Computed values

aminated monoclinic HfO₂(001) with 3.8 nm⁻² of bridging NH₂ and 3.8 nm⁻² of bridging OH, etch step *Hf + *OH + HI(g) → *Hf-I + H2O(g) (HI turning OH into H2O), A = 1.06 nm² per surface cell by rev-vdW-DF2//r2SCAN+rVV10 (remark: not checked against measurements; the surface is metastable, as it has a lower form) -> E_a from the adsorbed state 0.10 eV, saddle-point energy relative to the separated reactants -0.15 eV
isolated neutral C–V diatomic system, lowest-energy state found, with respect to the isolated atoms by scalar-relativistic LDA (remark: not checked against measurements) -> two-body interaction energy at 0.8 Å separation 52.84 eV, two-body interaction energy at 0.9 Å separation 27.41 eV, two-body interaction energy at 1 Å separation 12.59 eV, two-body interaction energy at 1.1 Å separation 4.191 eV, two-body interaction energy at 1.2 Å separation -0.675 eV, two-body interaction energy at 1.3 Å separation -3.567 eV
In-Ga-Zn oxide (amorphous, 10:1:1 metal atomic ratio), In atom (bonded to 5 O at 2.08 to 2.25 Å), non-defective cell, melt-quench realization 1 by LAK on r2SCAN geometries (remark: such values missed their lab check, which had only other elements; a learned potential made the glass) -> ¹¹⁵In quadrupolar coupling constant C_Q 229 MHz
reaction CuO(dmap)* → Cu(dmap)* + O* on Cu(111), dmap: 1-dimethylamino-2-propoxide by harmonic transition-state theory on optB88-vdW//rev-vdW-DF2 (remark: the same calculation in rev-vdW-DF2 missed its lab check on barriers; the saddle has no imaginary mode on a rigid slab) -> log10 of the forward rate coefficient in s⁻¹ at 200 °C 9.6, log10 of the forward rate coefficient in s⁻¹ at 300 °C 10.1, log10 of the forward rate coefficient in s⁻¹ at 400 °C 10.4, common logarithm of the rate constant of the back reaction in s⁻¹ per site, at 300 °C and unit coverages 11.8
α-cristobalite SiO2(101) with 4.9 single silanols per nm², band of the O-H stretch of OH bonded to Hf and Si (one mode per cell) at the reacting site before the step Hf-O-H* + ZrCl4 → Hf-O-ZrCl3* + HCl (earlier: HfCl4 binds at O-H and loses Cl as HCl, then H2O replaces the grafted group's Cl with OH, releasing HCl (three times)), 1.6 nm² cell by r2SCAN+rVV10 -> bond length averaged over the stretching bonds 0.969 angstrom, longitudinal interatomic force constant (Cartesian IFC) of the bond 46.2 eV/Å²
Al$_3$Sc (space group Pm$\bar{3}$m), sodium substituting for scandium, rich limits set by the pure elements or spontaneous vacancies, ignoring other compounds by optB86b-vdW on r2SCAN geometries (remark: not checked against measurements) -> dissolution energy of Na from bulk Na (Al-rich) 0.56 eV, dissolution energy of Na from bulk Na (Sc-rich) 2.48 eV
clean Rh(111), C atom (bonded to 3 H and N; one of 6 alike) of intact adsorbed ZrCp(NMe2)3, surface coverage 1.01 nm⁻² by r2SCAN on r2SCAN+rVV10 geometries -> Bader effective charge of carbon in the ground state 0.31 e, q_Bader(C) with the core hole (hole charge included) -0.79 e, Bader electron gain ΔN of the adsorbate in response to core ionization (overestimates the transferred charge) 0.60, spread of initial-state C 1s binding-energy shifts over like sites (maximum minus minimum) 0.07 eV
gas-phase dissociative electron attachment e⁻ + MoO2EtCl → MoO2Cl + C2H5⁻ by PBE0-D3(BJ)//ωB97X-D3(BJ) (remark: not checked against measurements) -> E_th (thermochemical, 0 K) 3.20 eV
amorphous InGaZnO4 (cooled at 270 K/ps), O atom (bonded to 2 In and 2 Zn at 1.94 to 2.59 Å), defect-free, quenched sample 2 by r2SCAN (remark: such values missed their lab check; a learned potential made the glass) -> ¹⁷O quadrupole coupling C_Q (eQV_zz/h) 4.35 MHz, asymmetry parameter η of the electric field gradient tensor 0.39
gas-phase reaction HfCpCl3 + cyclo[CH2SiH2CH2SiH2] → Hf(CH2SiH2CH2SiH2Cl)CpCl2, second reactant: a molecular model of a carbosilane ring of two Si; surface modeled: a low-k organosilicate by transition-state theory with Eckart tunneling on r2SCAN-D4//ωB97X-D3(BJ) (remark: not checked against measurements; another of the model's groups binds in the highest saddle, which may lie too low) -> log10 of the high-pressure-limit rate constant (cm³ molecule⁻¹ s⁻¹) at 100 °C -34.3, log10 of the high-pressure-limit rate constant (cm³ molecule⁻¹ s⁻¹) at 200 °C -30.5, log10 of the high-pressure-limit rate constant (cm³ molecule⁻¹ s⁻¹) at 300 °C -28.0, log10 of the high-pressure-limit rate constant (cm³ molecule⁻¹ s⁻¹) at 400 °C -26.2
zincblende Si₀.₅Ge₀.₅ (space group F4̄3m, cubic), Vac_Si–Ga_Si, ordered compound, not a random alloy, M_tot(q = -1) = 0 μB, M_tot(q = -2) = 1 μB by HISS (remark: the same atoms are lower as another defect; the spin is unsure; a lower electronic state was found; the pair isn't bound at some charges; such barriers missed their lab check, and real ones can be far lower) -> electron capture barrier from Marcus theory (initial charge state -1) 0.25 eV, Marcus barrier for hole capture in charge state -2 0.91 eV
molecular O₂ at an interstitial site in a-In-Zn-O (In:Zn atomic ratio 1:2), at a site beside a void where it rests at charge 0 as a triplet O2 molecule, with O bonded to no metal, and O bonded to Zn at 2.34 Å, Zn at 2.44 Å by HSE06 (remark: a learned potential made the glass; not checked against measurements, and a related check on crystals missed; one site in one model; includes a lasting rearrangement of the glass) -> transition level (2-/0) below E_c 0.46 eV, acceptor level (1-/0) below E_c 0.67 eV
NH₃ adsorbed on Ru(0001) in the presence of 1.3 preadsorbed ethylbenzene molecules per nm², 1.59 nm² cell, PhEt: ethylbenzene by rev-vdW-DF2 (remark: this method missed its lab check on clean surfaces) -> E_ads (negative if bound) -0.99 eV
unsupported 5-cation-layer ZrO₂ (101) slab cleaved from the tetragonal P42/nmc phase, ε_∥ = -3% (biaxial), both faces clean, (hkl) in the 3.6 × 3.6 × 5.2 Å setting by r2SCAN+rVV10 (remark: not checked against measurements) -> bulk stress σ_xx at the same strain (x along the 6.97 Å in-plane cell edge, tension positive) -1.73 GPa, bulk stress σ_yy at the same strain (y in-plane and perpendicular to the 6.97 Å cell edge, tension positive) 3.52 GPa, absolute in-plane shear stress of the equally strained bulk along the 6.97 Å lattice vector 0.01 GPa, surface stress component parallel to the 6.97 Å lattice vector (positive = tensile) 0.21 N/m, in-plane surface stress normal to the 6.97 Å lattice vector (positive = tensile) -2.35 N/m, magnitude of the surface shear stress along the 6.97 Å cell edge 0.01 N/m
gas-phase reaction CoCp(CO) + Si(NH2)4 → CoH(NHSi(NH2)3)Cp(CO), second reactant: a molecular model of an amino group; surface modeled: silicon nitride by ωB97M-V//ωB97X-D3(BJ) (remark: not checked against measurements) -> activation enthalpy ΔH‡ at 298 K for the singlet pathway from isolated reactants 95.1 kJ/mol
clean Ir(111), Pt atom (in C9H15Pt; bonded to 8 C) of the adsorbed product of the step Pt(MeCp)Me3 → C9H15Pt* + H* (Pt(MeCp)Me3 dissociates at a C-H bond of the ring's methyl), surface coverage 0.98 nm⁻² by r2SCAN+rVV10 (remark: the product may have lower forms) -> shortest Pt-C bond distance 2.04 angstrom, longest Pt–C bond length 2.50 angstrom, z coordinate relative to the highest non-hydrogen atom of the slab without adsorbate 4.5 angstrom
amorphous In-Ga-Zn oxide (In:Ga:Zn = 2:1:1), O atom (bonded to 4 In; 2.96 Å from the defect) at interstitial H (charge +1; as a hydroxyl; nearest metals Zn at 2.3 Å, In at 2.6 Å, In at 2.7 Å, In at 2.9 Å and In at 2.9 Å) by LAK on r2SCAN geometries (remark: such values missed their lab check; a learned potential made the glass) -> ¹⁷O quadrupole coupling C_Q (eQV_zz/h) -2.50 MHz
cubic diamond (carbon), Re_C defect, most stable geometry for each charge state by DD-r2SCAN -> relaxation volume in charge state -1 with the Fermi level at the valence band maximum 14.7 Å3, relaxation volume ΔV_rel of the -1 charge state, Fermi energy at the conduction band edge 13.8 Å3, linear strain dependence of the formation energy under in-plane biaxial tension on (001), defect charge -1, Fermi level pinned at the valence band edge -769 meV/%, slope of defect formation energy vs. tensile strain, uniaxial stress along [110], charge -1, Fermi level at the valence band edge -380 meV/%
gaseous CuCl(PMe3), name: chloro(trimethylphosphine)copper by r2SCAN-D4//ωB97X-D3(BJ) (remark: not checked against measurements; the double hybrid and the other functionals disagree) -> IE_v 8.52 eV, adiabatic ionization potential 8.28 eV
gaseous ZnH(SH), name: hydrido(sulfanyl)zinc by ωB97M-V//ωB97X-D3(BJ) -> Zn 4s component of the MO hosting the attached electron after geometry relaxation of the anion 38 %, H 1s component of the MO hosting the attached electron after geometry relaxation of the anion 17 %, S 3p component of the MO hosting the attached electron after geometry relaxation of the anion 10 %, added-electron orbital character not attributable to occupied free-atom shells (geometry-optimized anion) 34 %, r.m.s. radius of the attached electron's orbital in the geometry-optimised anion 2.3 angstrom
O vacancy near the interface of monoclinic HfO₂(001) on amorphous SiO₂, 1.5 Å into the monoclinic HfO2 from interface 1, total charge 0, reaction: the O vacancy + H2 → 2 H on its cations by r2SCAN (remark: one path at one site in one model; the H2 is bound to the site; a doubtful saddle; no saddle lies above both ends; not checked against measurements) -> relative energy of the transition state (zero: separated neutral site and H₂ gas molecule) -0.17 eV
CHOH* on N/Ti-terminated TiN(100) by rev-vdW-DF2 -> net charge of the adsorbed species by Bader analysis -0.16 e, work function change upon adsorption at one adsorbate per 1.07 nm² 0.00 eV, highest unscaled harmonic adsorbate frequency ω_max 3618 cm^-1
monoclinic gallium(III) oxide, C_O defect, charge +1, spin 1/2, on the O site with 3 Ga at a mean 1.87 Å, about Cs symmetry, nucleus: Ga with 5 O at 1.91 to 2.10 Å and 1 C at 2.27 Å, 2.27 Å from the atom with the most spin by PBEsol on HSE06 geometries (remark: this charge is never the stable one) -> spin-up minus spin-down electron count in the atom's Voronoi cell 0.072 electrons
wurtzite ZnO containing 25 at.% cadmium relative to total cations, (0001) film, equibiaxial strain -2%, one SQS realization (Zn₃₆Cd₁₂O₄₈), single polarization domain by r2SCAN+rVV10 (remark: this method missed its lab check) -> piezoelectric charge constant d33,f of a clamped film, perpendicular to the film plane 5.31 pm/V
nickel (Ni), Vac_Ni migration, path: a nearest-neighbour hop by RPBE (remark: this method missed its lab check) -> ΔV_m (> 0 if the migration barrier rises under compression) 1.9 Å3, rate of change of the diffusion barrier with equibiaxial tensile strain in the (111) plane -31 meV/%, minimum strain derivative of the migration barrier over orientations, uniaxial stress along [100] (tensile strain positive) -76 meV/%, max. dE_m/dε over orientations (uniaxial stress ∥ [100], tensile ε > 0) 29 meV/%
ZrO₂ with the monoclinic P21/c structure and dual cation substitution by Y (6.25%) and Nb (6.25%), film constrained in plane to the (001) net of the polar phase, biaxially strained by 0%, own lowest-energy orientation, alloy modeled by one Zr₂₈Y₂Nb₂O₆₄ SQS by PBEsol (remark: not checked against measurements) -> direction-averaged clamped-strain static permittivity 21.5, static ε^S_33 in the film frame, long axis along the normal and twofold axis in the plane 17.5, orientationally averaged ε_∞ 5.38, lowest principal clamped static permittivity ε^S 17.2, intermediate principal static dielectric constant at constant strain 23.2, highest principal component of the static clamped-strain permittivity 24.1
the gas-phase insertion MoCl5 + SiCl2 → Mo(SiCl3)Cl4 by CCSD(T)//ωB97X-D3(BJ) (remark: the same calculation in ωB97M-V missed its lab check on transition metals' reaction enthalpies) -> molar reaction enthalpy Δ_rH at T = 298 K -187.3 kJ/mol
amorphous In-Ga mixed oxide with a molar In-to-Ga ratio of 1:5, Ga atom (bonded to 5 O; 3.20 Å from the defect) at interstitial H (charge -1; as a hydroxyl; nearest metals Ga at 2.3 Å, Ga at 2.4 Å, In at 2.6 Å, Ga at 2.8 Å and Ga at 3.0 Å) by r2SCAN (remark: such values missed their lab check; a learned potential made the glass; metals trap two of the electrons, and in HSE06 such forms are almost never as stable as charge +1) -> C_Q(⁷¹Ga) -16.1 MHz, asymmetry parameter η of the electric field gradient tensor 0.68
the gas-phase reaction InF3 + NH3 → InF2(NH2) + HF by CCSD(T)//PBE0-D3(BJ) (remark: not checked against measurements) -> ΔH(298 K) of reaction 16.7 kJ/mol
the gas-phase dissociation FeH2(CO)2 → FeH2(CO) + CO by CCSD(T)//ωB97X-D3(BJ) (remark: not checked against measurements; a large triples correction; a ground state's spin is unsure) -> dissociation energy at 0 K 1.42 eV
cubic indium(III) oxide, N_O defect, charge 0, spin 1/2, about C1 symmetry, nucleus: N with 4 In at 2.13 to 2.48 Å, part of the defect and with the most spin by HSE06 -> local p-channel spin population (PAW-sphere projection) 0.524 electrons
Ge-O bond breaking by H₂O₂(aq), without O-O scission, in GeO₂ modeled as a GeF₃-OGe(OH)₃ cluster, extra explicit waters: 3, etchant: 1 M, mechanism: associative by r2SCAN-D4/SMD//B3LYP-D4 (remark: this method missed its lab check) -> Δ‡G at 25 °C (greatest increase from the reactants or any preceding local minimum) 38.0 kJ/mol, log₁₀(k_TST/s⁻¹) per bond (25 °C, [etchant] = 1 M) 6.1